Simulation summary

orthorhombic Pb₃CdSe₄ in Cmmm, No. 65; r2SCAN+rVV10; net magnetization 0.00 μ_B/atom
triclinic Cr₈O₂₁ in P1, No. 1; r²SCAN (remark: without LO-TO splitting); highest optical phonon frequency at Γ 1089 cm-1